DFT results

## AgLiI2 [I41/amd], H(i)
the study of a defect in HSE06 (on r²SCAN+rVV10's structures) results
defect's donor level by HSE06, below the conduction-band bottom: 1.36 eV
defect's acceptor level by HSE06, above the valence-band top: 1.04 eV
defect's deepest level by HSE06, from the nearer band edge: 1.04 eV

## RbGeBr3 [Cc], H(i)
the study of a defect in HSE06 (on r²SCAN+rVV10's structures) results
defect's donor level by HSE06, below the conduction-band bottom: 1.60 eV
defect's acceptor level by HSE06, above the valence-band top: 0.41 eV
defect's deepest level by HSE06, from the nearer band edge: 0.41 eV